## ordered PtSe₁.₅Te₀.₅ [C2/m]
r2SCAN+rVV10 results
calculated band gap Eg: 0.0 eV